Calculated properties

methyl alcohol adsorbed on a bare (100)-oriented TaC substrate (adsorbed without dissociation, 0.78/nm²) was studied in r2SCAN+rVV10, where its shortest bond from adsorbate O to surface Ta equals 2.31 Å, its largest change in C-O bond length on adsorption equals 0.019 Å, its largest change in O-H bond length on adsorption equals 0.008 Å and its largest change in C-H bond length on adsorption equals -0.004 Å.